* amorphous indium gallium oxide with an atomic In:Ga ratio of 1:1, O atom (bonded to 1 In and 2 Ga; 3.79 Å from the defect) at interstitial H (charge -1; as H on metal; nearest metals In at 1.8 Å, In at 2.2 Å, In at 2.5 Å, Ga at 3.0 Å and Ga at 3.2 Å): r²SCAN (remark: such values missed their lab check; a learned potential made the glass; usually not the lowest form at this charge) quadrupole coupling C_Q of ¹⁷O 5.66 MHz, field-gradient asymmetry η 0.53
* amorphous In-Ga oxide (In:Ga = 3:1), O atom (bonded to 3 Ga; to 4 Ga without the defect; 3.56 Å from the defect) at interstitial H (charge +1; as a hydroxyl; nearest metals Ga at 2.4 Å, In at 2.6 Å, In at 2.7 Å, In at 2.8 Å and In at 3.1 Å): HSE06 on r2SCAN geometries (remark: such values missed their lab check; a learned potential made the glass) quadrupole coupling C_Q of ¹⁷O 3.62 MHz
* amorphous indium gallium oxide with an atomic In:Ga ratio of 1:5, O atom (bonded to 3 In and 1 Ga; to 2 In and 1 Ga without the defect; 2.82 Å from the defect) at interstitial H (charge -1; as a hydroxyl; nearest metals Ga at 2.2 Å, In at 2.6 Å, Ga at 2.8 Å, Ga at 2.8 Å and Ga at 3.1 Å): r²SCAN (remark: such values missed their lab check; a learned potential made the glass; metals trap two of the electrons, and in HSE06 such forms are almost never as stable as charge +1; includes a lasting rearrangement of the glass; the sign means little, as η is near 1) quadrupole coupling C_Q of ¹⁷O -2.64 MHz, field-gradient asymmetry η 0.95
* amorphous indium gallium zinc oxide with an atomic ratio of In:Ga:Zn = 10:1:1, O atom (bonded to 4 In at 2.12 to 2.38 Å), undefected host, quenched structure no. 6: LAK on r2SCAN geometries (remark: such values missed their lab check; a learned potential made the glass) quadrupole coupling C_Q of ¹⁷O 1.47 MHz
* amorphous indium gallium oxide with an atomic In:Ga ratio of 1:2, O atom (bonded to 3 Ga; 3.35 Å from the defect) at interstitial H (charge +1; as a hydroxyl; nearest metals Ga at 2.5 Å, Ga at 2.6 Å, Ga at 2.8 Å, Ga at 2.9 Å and In at 3.1 Å): r²SCAN (remark: such values missed their lab check; a learned potential made the glass; includes a lasting rearrangement of the glass) quadrupole coupling C_Q of ¹⁷O 5.57 MHz, field-gradient asymmetry η 0.34
* amorphous indium gallium zinc oxide with an atomic ratio of In:Ga:Zn = 5:1:3, O atom (bonded to 1 In and 2 Zn; 1.89 Å from the defect) at an O vacancy holding two H (charge +2; as one H on metal and a hydroxyl; the missing O was bonded to 2 In, 1 Ga and 1 Zn; nearest metals In at 2.2 Å, Zn at 2.2 Å, In at 2.3 Å, Ga at 2.3 Å and In at 3.4 Å): LAK on r2SCAN geometries (remark: such values missed their lab check; a learned potential made the glass) quadrupole coupling C_Q of ¹⁷O 4.24 MHz
* amorphous indium gallium zinc oxide with an atomic ratio of In:Ga:Zn = 1:3:6, O atom (bonded to 1 In, 1 Ga and 2 Zn; 3.89 Å from the defect) at an O vacancy with one H 3.6 Å away (charge -1; as H on metal; the missing O was bonded to 4 Zn; the metals nearest to the vacant site are Zn at 1.6 Å, In at 1.6 Å, Zn at 1.9 Å, Zn at 3.3 Å and Zn at 3.5 Å): HSE06 on r2SCAN geometries (remark: such values missed their lab check; a learned potential made the glass; metals trap two of the electrons, and in HSE06 such forms are almost never as stable as charge +1) quadrupole coupling C_Q of ¹⁷O -3.47 MHz
* amorphous indium zinc oxide with an atomic In:Zn ratio of 1:5, O atom (neighbours Zn at 1.94 Å (which has 3 O), Zn at 1.98 Å (4 O), Zn at 2.05 Å (4 O), Zn at 2.25 Å (3 O); 2.91 Å from the defect) at an O vacancy (charge 0; the missing O was bonded to 1 In and 3 Zn; nearest metals Zn at 1.5 Å, Zn at 2.0 Å, Zn at 2.4 Å, In at 2.5 Å and Zn at 3.1 Å): HSE06 on r2SCAN geometries (remark: such values missed their lab check; a learned potential made the glass) quadrupole coupling C_Q of ¹⁷O -2.60 MHz, field-gradient asymmetry η 0.58
* amorphous Ga-Zn oxide (Ga:Zn = 5:1), O atom (bonded to 2 Ga and 1 Zn; 3.97 Å from the defect) at an O vacancy with one H 2.9 Å away (charge -1; as H on metal; the missing O was bonded to 3 Ga; the metals nearest to the vacant site are Ga at 1.6 Å, Ga at 1.6 Å, Ga at 2.1 Å, Ga at 3.4 Å and Ga at 3.4 Å): r²SCAN (remark: such values missed their lab check; a learned potential made the glass; metals trap two of the electrons) quadrupole coupling C_Q of ¹⁷O 3.86 MHz, field-gradient asymmetry η 0.87
* amorphous indium gallium zinc oxide with an atomic ratio of In:Ga:Zn = 2:1:3, O atom (bonded to 2 In and 2 Zn; 3.50 Å from the defect) at an O vacancy holding one H (charge -1; as H on metal; the missing O was bonded to 3 In; nearest metals In at 2.1 Å, In at 2.6 Å, In at 2.6 Å, Ga at 2.6 Å and Ga at 3.1 Å): HSE06 on r2SCAN geometries (remark: such values missed their lab check; a learned potential made the glass; the structure isn't a minimum in HSE06; it may ionize in a larger cell; metals trap two of the electrons, and in HSE06 such forms are almost never as stable as charge +1) quadrupole coupling C_Q of ¹⁷O 1.80 MHz
* amorphous indium gallium zinc oxide with an atomic ratio of In:Ga:Zn = 1:3:2, O atom (bonded to 1 In, 2 Ga and 1 Zn; to 1 In, 1 Ga and 1 Zn without the defect; 3.24 Å from the defect) at interstitial H (charge -1; as a hydroxyl; nearest metals Ga at 2.5 Å, Zn at 2.5 Å, Zn at 2.6 Å, Ga at 2.7 Å and In at 2.9 Å): HSE06 on r2SCAN geometries (remark: such values missed their lab check; a learned potential made the glass; metals trap two of the electrons, and in HSE06 such forms are almost never as stable as charge +1; includes a lasting rearrangement of the glass; the sign means little, as η is near 1) quadrupole coupling C_Q of ¹⁷O -1.87 MHz
* amorphous indium gallium oxide with an atomic In:Ga ratio of 2:1, O atom (bonded to 3 In and 1 Ga; 3.98 Å from the defect) at interstitial H (charge -1; as a hydroxyl; nearest metals Ga at 2.4 Å, In at 2.6 Å, Ga at 2.8 Å, In at 3.0 Å and In at 3.1 Å): r²SCAN (remark: such values missed their lab check; a learned potential made the glass; metals trap two of the electrons, and in HSE06 such forms are almost never as stable as charge +1) quadrupole coupling C_Q of ¹⁷O 2.53 MHz, field-gradient asymmetry η 0.72
* amorphous indium gallium zinc oxide with an atomic ratio of In:Ga:Zn = 3:2:1, O atom (bonded to 1 In, 1 Ga and 1 Zn; 2.62 Å from the defect) at interstitial H (charge +1; as a hydroxyl; nearest metals In at 2.3 Å, In at 2.5 Å, In at 2.6 Å, Zn at 2.7 Å and In at 2.8 Å): HSE06 on r2SCAN geometries (remark: such values missed their lab check; a learned potential made the glass) quadrupole coupling C_Q of ¹⁷O 5.20 MHz
* amorphous In-Ga-Zn oxide (In:Ga:Zn = 4:1:1), O atom (bonded to 4 In; 3.81 Å from the defect) (the lower in coupling of 2 such) at an O vacancy holding one H (charge -1; as H on metal; the missing O was bonded to 1 In and 2 Ga; nearest metals Ga at 1.6 Å, In at 1.7 Å, Ga at 2.1 Å, In at 3.5 Å and In at 3.6 Å): r²SCAN (remark: such values missed their lab check; a learned potential made the glass; it may ionize in a larger cell; metals trap two of the electrons, and in HSE06 such forms are almost never as stable as charge +1) quadrupole coupling C_Q of ¹⁷O -1.89 MHz, field-gradient asymmetry η 0.72
* amorphous In-Zn oxide (In:Zn = 2:1), O atom (bonded to 3 In and 1 Zn; 3.40 Å from the defect) at interstitial H (charge -1; as a hydroxyl; nearest metals Zn at 2.4 Å, Zn at 2.5 Å, In at 2.7 Å, In at 2.8 Å and In at 3.0 Å): HSE06 on r2SCAN geometries (remark: such values missed their lab check; a learned potential made the glass; metals trap two of the electrons, and in HSE06 such forms are almost never as stable as charge +1; includes a lasting rearrangement of the glass) quadrupole coupling C_Q of ¹⁷O 2.89 MHz
* amorphous indium zinc oxide with an atomic In:Zn ratio of 1:2, O atom (neighbours Zn at 1.96 Å (which has 4 O), Zn at 1.99 Å (4 O), Zn at 1.99 Å (5 O), In at 2.19 Å (4 O); 2.51 Å from the defect) at an O vacancy with one H 2.9 Å away (charge -1; as H on metal; the missing O was bonded to 1 In and 3 Zn; the metals nearest to the vacant site are Zn at 1.5 Å, Zn at 1.6 Å, Zn at 1.9 Å, In at 2.7 Å and In at 2.9 Å): HSE06 on r2SCAN geometries (remark: such values missed their lab check; a learned potential made the glass; metals trap two of the electrons, and in HSE06 such forms are almost never as stable as charge +1) quadrupole coupling C_Q of ¹⁷O -2.65 MHz, field-gradient asymmetry η 0.52
* amorphous In-Zn oxide (In:Zn = 5:1), O atom (bonded to 4 In; 3.43 Å from the defect) at interstitial H (charge -1; as H on metal; nearest metals In at 1.8 Å, In at 2.3 Å, In at 2.5 Å, In at 3.1 Å and In at 3.1 Å): LAK on r2SCAN geometries (remark: such values missed their lab check; a learned potential made the glass; usually not the lowest form at this charge; includes a lasting rearrangement of the glass) quadrupole coupling C_Q of ¹⁷O -2.16 MHz
* amorphous gallium zinc oxide with an atomic Ga:Zn ratio of 1:1, O atom (bonded to 2 Ga and 1 Zn; 3.18 Å from the defect) at an O vacancy holding one H (charge -1; as H on metal; the missing O was bonded to 1 Ga and 3 Zn; nearest metals Zn at 1.7 Å, Zn at 1.9 Å, Ga at 2.2 Å, Zn at 2.6 Å and Ga at 3.2 Å): HSE06 on r2SCAN geometries (remark: such values missed their lab check; a learned potential made the glass; metals trap two of the electrons) quadrupole coupling C_Q of ¹⁷O 5.43 MHz
* amorphous indium gallium zinc oxide with an atomic ratio of In:Ga:Zn = 3:1:1, O atom (bonded to 3 In and 1 Ga; 3.55 Å from the defect) at interstitial H (charge +1; as a hydroxyl; nearest metals Zn at 2.3 Å, In at 2.6 Å, In at 2.6 Å, In at 2.6 Å and In at 3.0 Å): r²SCAN (remark: such values missed their lab check; a learned potential made the glass; the structure isn't a minimum in HSE06; includes a lasting rearrangement of the glass; the sign means little, as η is near 1) quadrupole coupling C_Q of ¹⁷O 1.90 MHz, field-gradient asymmetry η 0.94
* amorphous In-Ga-Zn oxide (In:Ga:Zn = 2:3:1), O atom (bonded to 3 In and 1 Zn; 3.20 Å from the defect) at an O vacancy with one H 2.5 Å away (charge -1; as H on metal; the missing O was bonded to 2 In, 1 Ga and 1 Zn; the metals nearest to the vacant site are In at 1.6 Å, Ga at 1.7 Å, Zn at 2.3 Å, In at 2.6 Å and In at 3.5 Å): HSE06 on r2SCAN geometries (remark: such values missed their lab check; a learned potential made the glass; metals trap two of the electrons, and in HSE06 such forms are almost never as stable as charge +1) quadrupole coupling C_Q of ¹⁷O 2.92 MHz
* amorphous gallium zinc oxide with an atomic Ga:Zn ratio of 1:2, O atom (bonded to 1 Ga and 3 Zn at 1.93 to 2.06 Å), undefected host, quenched structure no. 4: LAK on r2SCAN geometries (remark: such values missed their lab check; a learned potential made the glass) quadrupole coupling C_Q of ¹⁷O -1.90 MHz
* amorphous indium gallium zinc oxide with an atomic ratio of In:Ga:Zn = 1:2:1, O atom (bonded to 3 In and 1 Ga; 3.75 Å from the defect) at an O vacancy (charge +2; the missing O was bonded to 1 In, 2 Ga and 1 Zn; nearest metals In at 2.2 Å, Ga at 2.3 Å, Ga at 2.3 Å, Zn at 2.4 Å and Ga at 3.2 Å): LAK on r2SCAN geometries (remark: such values missed their lab check; a learned potential made the glass; includes a lasting rearrangement of the glass; the sign means little, as η is near 1) quadrupole coupling C_Q of ¹⁷O -2.74 MHz
* amorphous gallium zinc oxide with an atomic Ga:Zn ratio of 2:1, O atom (bonded to 3 Ga at 1.81 to 2.05 Å), undefected host, quenched structure no. 5: LAK on r2SCAN geometries (remark: such values missed their lab check; a learned potential made the glass) quadrupole coupling C_Q of ¹⁷O 4.10 MHz
* amorphous indium zinc oxide with an atomic In:Zn ratio of 1:1, O atom (bonded to 3 In and 1 Zn; 2.05 Å from the defect) at interstitial H (charge +1; as a hydroxyl; nearest metals In at 2.6 Å, In at 2.7 Å, In at 2.7 Å, In at 2.8 Å and In at 2.9 Å): r²SCAN (remark: such values missed their lab check; a learned potential made the glass) quadrupole coupling C_Q of ¹⁷O -2.71 MHz, field-gradient asymmetry η 0.17
* amorphous indium zinc oxide with an atomic In:Zn ratio of 1:3, O atom (bonded to 2 In and 2 Zn; 3.31 Å from the defect) at an O vacancy holding one H (charge -1; as H on metal; the missing O was bonded to 3 In and 1 Zn; nearest metals Zn at 1.8 Å, In at 1.9 Å, Zn at 2.0 Å, In at 2.8 Å and In at 3.7 Å): LAK on r2SCAN geometries (remark: such values missed their lab check; a learned potential made the glass; it may ionize in a larger cell; metals trap two of the electrons, and in HSE06 such forms are almost never as stable as charge +1; includes a lasting rearrangement of the glass) quadrupole coupling C_Q of ¹⁷O 2.99 MHz
* amorphous In-Ga-Zn oxide (In:Ga:Zn = 1:4:1), O atom (bonded to 2 Ga and 1 Zn; to 3 Ga and 1 Zn without the defect; 3.37 Å from the defect) at an O vacancy holding one H (charge -1; as H on metal; the missing O was bonded to 1 In, 2 Ga and 1 Zn; nearest metals Ga at 1.7 Å, Zn at 2.1 Å, In at 2.3 Å, Ga at 2.6 Å and Ga at 3.4 Å): LAK on r2SCAN geometries (remark: such values missed their lab check; a learned potential made the glass; metals trap two of the electrons, and in HSE06 such forms are almost never as stable as charge +1; includes a lasting rearrangement of the glass; the sign means little, as η is near 1) quadrupole coupling C_Q of ¹⁷O 3.55 MHz
* amorphous indium gallium zinc oxide with an atomic ratio of In:Ga:Zn = 2:1:1, O atom (bonded to 3 In; 3.44 Å from the defect) at an O vacancy with one H 2.3 Å away (charge -1; as H on metal; the missing O was bonded to 1 In, 1 Ga and 1 Zn; the metals nearest to the vacant site are Ga at 1.6 Å, In at 1.8 Å, Zn at 2.6 Å, Zn at 2.9 Å and Ga at 3.4 Å): r²SCAN (remark: such values missed their lab check; a learned potential made the glass; metals trap two of the electrons, and in HSE06 such forms are almost never as stable as charge +1) quadrupole coupling C_Q of ¹⁷O 3.87 MHz, field-gradient asymmetry η 0.46
* amorphous form of Ga2O3, O atom (bonded to 3 Ga; 2.98 Å from the defect) at interstitial H (charge -1; as H on metal; nearest metals Ga at 1.7 Å, Ga at 1.8 Å, Ga at 2.6 Å, Ga at 2.9 Å and Ga at 3.2 Å): LAK on r2SCAN geometries (remark: such values missed their lab check; a learned potential made the glass; usually not the lowest form at this charge) quadrupole coupling C_Q of ¹⁷O 6.55 MHz
* amorphous InGaZnO4 generated with a cooling rate of 3 K/ps, O atom (bonded to 2 Ga and 1 Zn; 3.37 Å from the defect) at an O vacancy (charge +2; the missing O was bonded to 1 Ga and 2 Zn; nearest metals Zn at 2.2 Å, Ga at 2.7 Å, Zn at 2.8 Å, Zn at 3.0 Å and Ga at 3.5 Å): r²SCAN (remark: such values missed their lab check; a learned potential made the glass; includes a lasting rearrangement of the glass) quadrupole coupling C_Q of ¹⁷O 3.73 MHz, field-gradient asymmetry η 0.38
* amorphous indium gallium zinc oxide with an atomic ratio of In:Ga:Zn = 1:1:4, O atom (neighbours Zn at 1.93 Å (which has 4 O), Zn at 2.04 Å (5 O), Zn at 2.05 Å (5 O), Zn at 2.14 Å (5 O); 2.7 Å from the defect) at interstitial H (charge -1; as H on metal; nearest metals Zn at 1.6 Å, Zn at 1.8 Å, Zn at 2.7 Å, Zn at 3.0 Å and Ga at 3.1 Å): r²SCAN (remark: such values missed their lab check; a learned potential made the glass; usually not the lowest form at this charge) quadrupole coupling C_Q of ¹⁷O 2.72 MHz, field-gradient asymmetry η 0.72
* amorphous gallium zinc oxide with an atomic Ga:Zn ratio of 1:5, O atom (bonded to 1 Ga and 2 Zn at 1.83 to 2.00 Å), undefected host, quenched structure no. 4: r2SCAN with semicore states (remark: such values missed their lab check; a learned potential made the glass) quadrupole coupling C_Q of ¹⁷O 4.09 MHz